DFT results

With GAM, we obtain for Au4Mn3 (I4/mmm) (remark: not the ground state; doubtful: it includes the strain energy of another functional's geometry) a ΔEf of -0.04 eV atom⁻¹.
With vdW-DF3-opt2, we obtain for Sb2SeTe2 (P2/m) a ΔEf of -0.14 eV atom⁻¹.
Calculations on AgY5S4 (C2/m) with PBEsol yield a ΔEf of -1.76 eV atom⁻¹.
With PBEsol, we obtain for FePrSi (P4/nmm) a ΔEf of -0.65 eV atom⁻¹.
Calculations on InSbTe2S (Cm) with rVV10 yield a ΔEf of -0.25 eV atom⁻¹.
With PBEsol, we obtain for Sr2K2Ge2O7 (P-3) a ΔEf of -2.07 eV atom⁻¹.
With rev-vdW-DF2, we obtain for GaRu3Ti2 (P-3m1) (remark: doubtful: it includes the strain energy of another functional's geometry) a ΔEf of -0.66 eV atom⁻¹.
Calculations on Cu2V (I4/mmm) with AM05 (remark: doubtful: it includes the strain energy of another functional's geometry) yield a ΔEf of 0.10 eV atom⁻¹.
Calculations on MgFr2SeS (Ima2) with r²SCAN yield a ΔEf of -1.44 eV atom⁻¹.
With LAK, we obtain for CoNbTe2 (P3m1) (remark: doubtful: it includes the strain energy of another functional's geometry) a ΔEf of -0.33 eV atom⁻¹.
Calculations on GaAlSe3 (Cc) with PBEsol yield a ΔEf of -0.67 eV atom⁻¹.
Calculations on Sb2STe2 (Pm) with r2SCAN+rVV10 (remark: doubtful: it includes the strain energy of another functional's geometry) yield a ΔEf of -0.17 eV atom⁻¹.
Calculations on Zn2Au2YMg (P-3m1) with LDA (remark: doubtful: it includes the strain energy of another functional's geometry) yield a ΔEf of -0.55 eV atom⁻¹.
Calculations on Si4SOSe6 (Cm) with r2SCAN+D3(BJ) yield a ΔEf of -0.77 eV atom⁻¹.
With MACE-MPA-0 (machine-learned potential), we obtain for Bi3Sr8SbO2 (Amm2) a ΔEf of -1.54 eV atom⁻¹.
With LDA, we obtain for ZrInTlBr6 (R3) (remark: doubtful: it includes the strain energy of another functional's geometry) a ΔEf of -1.38 eV atom⁻¹.
With WC, we obtain for BiSn2Ga2 (I4/mmm) a ΔEf of 0.06 eV atom⁻¹.
With PET-MAD-S 1.6 (machine-learned potential), we obtain for La4AsTe3 (R-3m) a ΔEf of -1.88 eV atom⁻¹.
Calculations on HfZrSe4I4 (P1) with PET-OMat-S+D3(BJ) (machine-learned potential) yield a ΔEf of -1.05 eV atom⁻¹.
Calculations on Al8GaInN10 (P4/m) with HSE06 yield a ΔEf of -1.01 eV atom⁻¹.
With HSE06, we obtain for In2Ag4Au5 (Pbam) (remark: doubtful: it includes the strain energy of another functional's geometry) a ΔEf of -0.08 eV atom⁻¹.
With r²SCAN, we obtain for Ca3PdZn8 (C2/m) a ΔEf of -0.37 eV atom⁻¹.
Calculations on HgKS (C2/m) with r²SCAN yield a ΔEf of -0.78 eV atom⁻¹.
Calculations on Rb5H3Cl2 (C2/m) with PET-OMAD-S+D3(BJ) (machine-learned potential) yield a ΔEf of -0.98 eV atom⁻¹.
With SG4, we obtain for Sc6Te2Se (C2/m) (remark: doubtful: it includes the strain energy of another functional's geometry) a ΔEf of -0.96 eV atom⁻¹.
Calculations on Ni3Mn3PtFe (Pm) with PBEsol yield a ΔEf of 0.04 eV atom⁻¹.
Calculations on Bi2Pt2HfMg (I-42d) with r2SCAN-L (remark: doubtful: it includes the strain energy of another functional's geometry) yield a ΔEf of -0.62 eV atom⁻¹.
With HSE06, we obtain for Ag2SiTe3 (Cmc21) a ΔEf of -0.17 eV atom⁻¹.
With HSE06, we obtain for Cu2PtPd2 (Pm) a ΔEf of -0.09 eV atom⁻¹.
With MACE-MPA-0 (machine-learned potential), we obtain for Mg4Pt2AgPd5 (C2/m) a ΔEf of -0.56 eV atom⁻¹.
Calculations on Ti2Ca2SO5 (Fmm2) with HSE06 yield a ΔEf of -3.00 eV atom⁻¹.
Calculations on PdIrSi2 (P21/m) with PET-OMat-S (machine-learned potential) yield a ΔEf of -0.64 eV atom⁻¹.